Computed values

intermetallic Sr2NiAuSn4 (space group #38) by DFT (r2SCAN) → strontium 4d density of states at the Fermi energy per eV per strontium atom 0.30, nickel 3d density of states at the Fermi energy per eV per nickel atom 0.47, gold 5d density of states at the Fermi energy per eV per gold atom 0.11, tin 5s density of states at the Fermi energy per eV per tin atom 0.056, tin 5p density of states at the Fermi energy per eV per tin atom 0.34
La2Mn2Si2N (space group #12) by DFT (r2SCAN) → lanthanum 5d density of states at the Fermi energy per eV per lanthanum atom 0.39, lanthanum 4f density of states at the Fermi energy per eV per lanthanum atom 0.038, manganese 3d density of states at the Fermi energy per eV per manganese atom 0.32, silicon 3p density of states at the Fermi energy per eV per silicon atom 0.12, nitrogen 2p density of states at the Fermi energy per eV per nitrogen atom 0.046
strontium silver aluminum germanide (Sr2AgAl4Ge3) (space group #115) by DFT (r2SCAN) → strontium 4d density of states at the Fermi energy per eV per strontium atom 0.29, silver 4d density of states at the Fermi energy per eV per silver atom 0.040, aluminum 3p density of states at the Fermi energy per eV per aluminum atom 0.23, germanium 4s density of states at the Fermi energy per eV per germanium atom 0.073, germanium 4p density of states at the Fermi energy per eV per germanium atom 0.12
intermetallic BaPdPtGa2 (space group #119) by DFT (r2SCAN) → barium 5d density of states at the Fermi energy per eV per barium atom 0.39, palladium 4d density of states at the Fermi energy per eV per palladium atom 0.25, platinum 5d density of states at the Fermi energy per eV per platinum atom 0.35, gallium 4s density of states at the Fermi energy per eV per gallium atom 0.060, gallium 4p density of states at the Fermi energy per eV per gallium atom 0.46